DFT results

Within DFT (PBE), the (001) surface of Ni3Sn2Sb2 (space group C2/m) (15.5 Å film) is found to have a workfunction of 4.16 eV.